Simulation summary

Task: estimate the r²SCAN+rVV10 result for silicon and cerium co-doped ZrO₂, monoclinic P21/c polymorph, 6.25% and 6.25% of cation sites respectively (cell and ions relaxed to zero stress, single Zr₂₈Si₂Ce₂O₆₄ SQS cell) (remark: the monoclinic phase is strongly distorted).
Answer: mean bond length around Ce 2.256 angstrom